Computed values

1. amorphous InGaZnO4 (cooled at 3 K/ps), In atom (neighbours O at 2.05, 2.10, 2.15, 2.17 and 2.37 Å; nearest metal Ga at 3.03 Å; 4.1 Å from the defect) at an O vacancy holding one H (charge 0; as H on metal; the missing O was bonded to 1 In, 1 Ga and 1 Zn; nearest metals Zn at 1.7 Å, In at 2.0 Å, Ga at 2.4 Å, Ga at 3.4 Å and Ga at 3.6 Å): LAK on r2SCAN geometries (remark: not checked against measurements; a learned potential made the glass; the isotropic part lacks core polarization; this form is never the stable one in HSE06) isotropic part of the ¹¹⁵In hyperfine tensor 30.8 MHz, principal hyperfine parameter A_ii of ¹¹⁵In (smallest in magnitude) 30.2 MHz, principal value of A(¹¹⁵In) with the second-largest magnitude 30.4 MHz, largest-magnitude principal value of the ¹¹⁵In hyperfine tensor 31.8 MHz